According to rSCAN, CaCdF$_{4}$ in P4/mmm, no. 123 (at the lattice parameters of CaMgF$_{4}$) has a theoretical smallest direct gap of 5.418 eV.

According to DFT (PBEsol), MgCdHF$_{3}$ in Cmcm, no. 63 ((001)-plane biaxial strain: +1.5%) has a first-shell H bond distance (max.) of 1.793 Å and a lattice strain Δd/d$_{0}$ of the (001) planes of -1.552 %.